Simulation summary

1. non-crystalline In–Ga–Zn oxide with [In]:[Ga]:[Zn] = 2:3:1, 102 O atoms, defect-free, quenched sample 5: r2SCAN (remark: not checked against measurements; a learned potential made the glass) avg. O 1s ΔBE vs. overall mean (initial state, 4 sites bonded to 1 In + 1 Ga + 2 Zn) 0.18 eV
2. baddeleyite (zirconium dioxide), N$_{\mathrm{O}}$-N$_{\mathrm{O}}$ complex, charge +2, spin 1, on the O site with 3 Zr at a mean 2.09 Å and the O site with 3 Zr at a mean 2.09 Å, about C1 symmetry, nucleus: N with 1 N at 1.26 Å and 3 Zr at 2.29 to 2.38 Å, part of the defect, 1.26 Å from the atom with the most spin: HSE06 (remark: the ground state is unsure) ¹⁴N A-tensor eigenvalue of smallest magnitude -10.0 MHz, ¹⁴N A-tensor eigenvalue of intermediate magnitude 12.1 MHz, A(¹⁴N) principal value (largest in magnitude) 25.3 MHz, core polarisation term of the ¹⁴N isotropic HFCC -18.4 MHz
3. IrCp(CO)2 adsorbed on Ir(211) precovered with 7.7 O per nm², 1.82 nm² cell: RPBE//rev-vdW-DF2 (remark: the same calculation in rev-vdW-DF2 missed its lab check on clean surfaces; an adsorbed state may be short-lived; an adsorbate's ring lies on the surface, and has nearly left its metal; a pose with a barely broken bond is lower; it may split as it lands) adsorption energy relative to that on the clean surface (positive = destabilized) 3.41 eV
4. a-HfO$_{2}$-coated MoS$_{2}$ monolayer, Hf atom (bonded to 6 O at 2.07 to 2.21 Å; 2.1 Å from the defect's centre; 5.3 Å into the amorphous HfO2 from the interface) at an O vacancy (charge 0; 5.1 Å into the amorphous HfO2 from the interface) in a stack: r2SCAN ΔSCF on HSE06+D3(BJ) geometries (remark: atoms' shifts narrowly missed their lab check; one small model of the interface; the frozen core made Hf's shifts 21% too large in test molecules) Hf 4f core-level shift (CLS) referenced to the same atom in the defect-free cell -0.71 eV
5. clean rutile TiO$_{2}$ (110) surface, ordered monolayer of the thiol C11H24S (R-SH → RS* + H*, R = undecyl, H* on a surface anion): optB88-vdW on rev-vdW-DF2 geometries (remark: this kind of calculation missed its lab check; sensitive to the slab's thickness; at one density or more, not every molecule is bonded to the surface; at one density or more, protons moved, so the layer isn't quite the equation's product) grafting density giving the lowest per-molecule energy (of 2.61, 3.49 and 5.23) 2.61 molecules/nm²
6. RuAl (Pm-3m), Re migration by the vacancy mechanism, on Al's site, paired with a vacancy of Al, rich limits set by the pure elements or spontaneous vacancies, ignoring other compounds: optB86b-vdW on r2SCAN geometries (remark: the same calculation in r2SCAN missed its lab check; the vacancy wasn't relaxed in its final electronic state; diffusion in real samples may be far faster) activation energy for diffusion including vacancy formation in the ruthenium-rich limit 6.78 eV, activation energy for diffusion including vacancy formation in the aluminum-rich limit 8.04 eV
7. h-boron nitride (P6$_{3}$/mmc), Mg$_{\mathrm{B}}$-C$_{\mathrm{B}}$ complex, at the measured lattice, charge +1, spin 1/2, about C1 symmetry, nucleus: N with 3 B at 1.45 to 1.46 Å, 2.41 Å from the atom with the most spin: HSE06 (remark: the sign means little, as η is near 1) C$_{Q}$(¹⁴N) 0.25 MHz, η$_{EFG}$ 0.95
8. reaction Rh(CH3C(O)CHC(CH2)O)(cod)* → Rh(cod)* + CH3C(O)CHC(CH2)O* on Rh(100), cod: 1,5-cyclooctadiene: harmonic transition-state theory on RPBE//rev-vdW-DF2 (remark: the saddle has no imaginary mode on a rigid slab; the barrier may be too low, as DFT didn't follow the whole path) log10 of the backward rate constant in site⁻¹ s⁻¹ at 300 °C and unit coverages 4.4
9. a free-standing (010) film of 10 cation layers cut from β (C2/m) Ga2O3, indexed on a 12.2 × 3.0 × 5.8 Å cell, with 2 × (3 O replaced by 2 N) on each face per 69 Å² cell: r2SCAN+rVV10 (remark: not checked against measurements; it may have no barrier to the lower form; only metastable) expansion (+) or contraction (−) of the 1–2 cation layer spacing relative to bulk (numbering starts at the face with the higher vacuum level) -10.9 %, expansion (+) or contraction (−) of the 2–3 cation layer spacing relative to bulk (numbering starts at the face with the higher vacuum level) 16.7 %, expansion (+) or contraction (−) of the 3–4 cation layer spacing relative to bulk (numbering starts at the face with the higher vacuum level) -7.0 %, expansion (+) or contraction (−) of the 4–5 cation layer spacing relative to bulk (numbering starts at the face with the higher vacuum level) 4.2 %, expansion (+) or contraction (−) of the 5–6 cation layer spacing relative to bulk (numbering starts at the face with the higher vacuum level) -2.7 %, expansion (+) or contraction (−) of the 6–7 cation layer spacing relative to bulk (numbering starts at the face with the higher vacuum level) 3.4 %
10. GaCl$_{3}$/monoclinic HfO$_{2}$(-111) adsorption system, bare surface, coverage 0.76 per nm², intact: rev-vdW-DF2//r2SCAN+rVV10 (remark: not checked against measurements; counts from the monomer, though the vapour can be largely dimers) E$_{ads}$ (negative for stable adsorption) -2.58 eV
11. zircon-type hafnium orthosilicate, P$_{\mathrm{Si}}$-F$_{\mathrm{O}}$ complex, charge -1, spin 1/2, about C1 symmetry, nucleus: Si with 4 O at 1.66 to 1.74 Å and 1 P at 2.45 Å, 2.45 Å from the atom with the most spin: DD-PBE0 on HSE06 geometries (remark: this charge is never the stable one; the isotropic part lacks core polarization) isotropic part of the ²⁹Si hyperfine tensor -34.6 MHz, A$_{dip}$(²⁹Si) (A∥ = A$_{iso}$ + 2A_dip) -4.23 MHz
12. substitutional F at the Se site in a freestanding 2H-WSe$_{2}$ monolayer under a tensile biaxial strain of 4%: rev-vdW-DF2 (remark: not checked against measurements) neutral-state formation energy with gaseous F$_{2}$ and solid selenium as the reference phases -0.20 eV
13. tetragonal (P42/nmc) HfO2 with Ba on 3.12% of the cation sites and Mo on 3.12% of the cation sites, stress-free, one quasi-random Hf30BaMoO64 cell: r2SCAN+rVV10 (remark: not checked against measurements; the tetragonal cell is distorted, and is tetragonal only on average) isotropic aggregate bulk modulus, (K$_{V}$ + K$_{R}$)/2 178 GPa, isotropic aggregate shear modulus, (G$_{V}$ + G$_{R}$)/2 34 GPa
14. uncoated MgO(100) substrate, ordered monolayer of the carboxylic acid C5H10O2 (R-COOH → RCOO* + H*, R = butyl, H* on a surface anion), 3.25 molecules per nm², 2 per cell: rev-vdW-DF2 (remark: not checked against measurements) energy change per molecule on reaction of the gas with the uncoated surface (negative if energy is released) -1.68 eV, area-normalised energy of reaction between the uncoated substrate and the vapour (negative when exothermic) -5.4 eV/nm²
15. silicon, S$_{\mathrm{Si}}$-Pt$_{\mathrm{Si}}$ complex, charge -1, spin 1/2, about Cs symmetry, nucleus: Si with 4 Si at 2.36 to 2.39 Å, 4.03 Å from the atom with the most spin, mean of 2 alike: DD-PBE0 on HSE06 geometries (remark: this charge is never the stable one) local spin population from Voronoi analysis 0.017 electrons
16. amorphous Al$_{2}$O$_{3}$/amorphous InGaZnO$_{4}$ heterostructure, Ga atom (bonded to 1 H at 1.70 Å and 4 O at 1.88 to 1.95 Å; bonded to the added H; 0.8 Å into the amorphous InGaZnO4 from the interface) at an O vacancy with added 2 H (charge +2; 1.7 Å into the amorphous InGaZnO4 from the interface) in a stack: PBEsol ΔSCF on HSE06 geometries (remark: atoms' shifts narrowly missed their lab check; one small model of the interface) Ga 2p XPS peak shift toward higher binding energy from the average position inside the amorphous InGaZnO$_{4}$ before the defect is introduced 0.43 eV, initial-state contribution to the Ga 2p core-level shift relative to the mean line position inside defect-free amorphous InGaZnO$_{4}$ 0.50 eV, core-hole relaxation contribution to the Ga 2p chemical shift vs. the defect-free a-InGaZnO$_{4}$ interior average -0.07 eV
17. non-crystalline Ga-Zn oxide of metal composition Ga:Zn = 1:1, O atom (of a hydroxyl; neighbours Ga at 1.86 Å (which has 4 O), Zn at 1.95 Å (4 O); H at 0.973 Å; 0.97 Å from the defect) at interstitial H (charge +1; as a hydroxyl; nearest metals Ga at 2.4 Å, Zn at 2.6 Å, Zn at 2.9 Å, Ga at 3.2 Å and Zn at 3.2 Å): r2SCAN (remark: such values missed their lab check; a learned potential made the glass; includes a lasting rearrangement of the glass) ¹⁷O quadrupole coupling C_Q (eQV_zz/h) 7.36 MHz, quadrupolar asymmetry 0.77
18. reaction MoO2Br2(g) + 3 SiCl4(g) + 8 H2(g) → MoSi2(s) + SiBr2(g) + 12 HCl(g) + 2 H2O(g): rev-vdW-DF2 (remark: this method missed its lab check, putting depositions too far uphill) electronic energy of reaction 8.07 eV, ΔG$_{rxn}$ (200 °C, each gas at 1 bar) 5.80 eV, ΔG$_{rxn}$ (300 °C, each gas at 1 bar) 5.25 eV, ΔG$_{rxn}$ (400 °C, each gas at 1 bar) 4.72 eV
19. non-crystalline In-Ga oxide of metal composition In:Ga = 1:5, O atom (bonded to 1 In and 3 Ga at 1.90 to 2.26 Å), defect-free, quenched sample 7: LAK on r2SCAN geometries (remark: such values missed their lab check; a learned potential made the glass; the sign means little, as η is near 1) ¹⁷O quadrupole coupling C_Q (eQV_zz/h) -2.41 MHz
20. diamond-cubic Ge (Fd-3m), interstitial vanadium (V, which isn't a vacancy), at the measured lattice, charge +1, spin 2, about Td symmetry, nucleus: Ge with 4 Ge at 2.45 Å, 6.33 Å from the atom with the most spin, mean of 24 alike: HSE06 (remark: a mean over unlike nuclei or directions) local spin population from Voronoi analysis 0.003 electrons, site-projected net spin of p character (PAW sphere) 0.001 electrons
21. a single Zr adatom on Ru(10-10): PBEsol minimum adatom–Ru distance at the TS of the lowest-barrier hop 2.40 Å, height h at the TS of the most favorable hop, above the top atom of the clean surface 1.54 Å, Bader partial charge at the lowest-barrier hop's transition state 1.18 e, Hirshfeld spin moment (absolute value) of the diffusing adatom at the top of the lowest hopping barrier 0.00 Bohr magnetons
22. the transition state for diffusion of S into the Ta(110) surface, 1.6 S atoms/nm², between its most stable site on the surface and that up to 2.15 Å deep: rev-vdW-DF2 (remark: the saddle leads to a state with a displaced host atom) z(S) − z(top atoms of clean surface) -0.55 Å, r(S–nearest Ta) 2.29 Å, Bader charge on S -1.36 e
23. HZO (Pc), W$_{\mathrm{Hf}}$-La$_{\mathrm{Zr}}$ complex, polar orthorhombic phase, Hf and Zr in alternate (001) planes, charge -1, spin 1, about C1 symmetry, nucleus: Hf with 7 O at 2.02 to 2.26 Å, 3.47 Å from the atom with the most spin: r2SCAN on HSE06 geometries local spin population from Voronoi analysis 0.004 electrons
24. SiO$_{2}$-capped Si$_{0.75}$Ge$_{0.25}$(110) pseudomorphically strained to silicon, O atom (bonded to 1 Si at 1.60 Å and 1 P at 1.60 Å with an angle of 148°; bonded to the added P; 3.0 Å into the amorphous SiO2 from the interface) at a Si dangling bond (backed by three O) with P in place of the Si (charge 0; 4.3 Å into the amorphous SiO2 from the interface) in a stack: HSE06 (remark: one small model of the interface) q$_{IAO}$(O) in the ground state -0.87 e
25. cyclo[C(CH$_{3}$)(NCH$_{3}$)N(CH$_{3}$)Si] ring on Ni/Si-terminated NiSi(010) with lattice constants b < a < c: rev-vdW-DF2 (remark: a bond is so stretched that an adsorbate may be little more than its pieces; some starts fell apart, so it may be short-lived) internal Si-N bond length of the adsorbate 1.73 Å
26. gas-phase dissociation Mg(NHMe)(NEtMe)⁺ → Mg(NEtMe)⁺ (rearranged) + NHMe: ωB97M-V//ωB97X-D3(BJ) (remark: not checked against measurements) dissociation energy (T = 0 K) 2.68 eV
27. the reaction Cu(iPr-amd)* → Cu(CH3CH(CH2)NC(CH3)NCH(CH3)CH3)* + H* on Al-terminated θ-CuAl2(001) precovered with 2.7 CH3CH(CH2)CH3 per nm², 1.83 nm² cell, iPr-amd: N,N'-diisopropylacetamidinate: RPBE//rev-vdW-DF2 (remark: the surface itself rearranges; the layer rearranges into a lower form than its reference; counts from the reactant's rearranged layer; the search may have missed a lower arrangement of the layer) activation barrier relative to the adsorbed reactant 1.90 eV
28. pristine m-WO$_{3}$(001), ordered monolayer of the phosphonic acid C6H2F5O3P (R-PO(OH)2 → RPO3H* + H*, R = pentafluorophenyl, H* on a surface anion): r2SCAN+rVV10 on rev-vdW-DF2 geometries (remark: not checked against measurements; a small difference, which magnifies errors; at one density or more, protons moved, so the layer isn't quite the equation's product) ΔE$_{rxn}$ per additional molecule for a coverage change from 1.84 to 3.69 nm⁻² (exothermic if negative) -2.5 eV
29. non-crystalline Ga-Zn oxide of metal composition Ga:Zn = 1:2, Zn atom (bonded to 3 O and 1 H; to 4 O without the defect; 1.65 Å from the defect) at an O vacancy holding one H (charge -1; as H on metal; the missing O was bonded to 1 Ga and 3 Zn; nearest metals Ga at 1.7 Å, Zn at 1.9 Å, Zn at 2.1 Å, Zn at 2.3 Å and Ga at 3.5 Å): r2SCAN (remark: not checked against measurements; a learned potential made the glass; metals trap two of the electrons, and in HSE06 such forms are almost never as stable as charge +1; without the cell's charged background, about 0.2 eV higher per unit of positive charge; with the core hole its sign may differ) Zn 1s binding energy shift in the initial-state approximation, relative to the Zn mean in the pristine film 0.54 eV, initial-state Zn 1s core-level binding energy shift relative to the same atom in the defect-free structure -0.17 eV
30. ruthenium monosilicide (Pm-3m), vacancy-mediated migration of beryllium, on Si's site, paired with a vacancy of Si: PBEsol on r2SCAN geometries (remark: the same calculation in r2SCAN missed its lab check; may not be converged with the cell's size) Q at fixed vacancy concentration 2.37 eV
31. P on Si's site near the interface of SiO2 on the polar faces of 4H-SiC, 3.2 Å into the 4H-SiC from interface 1, the Si face, (0001), of 4H-SiC against SiO2: HSE06 (remark: one site in one model; shallow levels aren't counted) thermodynamically stable charge state over the entire 4H-SiC band gap 1 e
32. tungsten (Im-3m), lanthanum impurity atoms dissolved: RPBE on r2SCAN geometries (remark: the same calculation in r2SCAN missed its lab check on differences between solutes; may not be converged with the cell's size; this route is in doubt) equilibrium activation energy for diffusion by the vacancy mechanism, relative to its most stable site 4.34 eV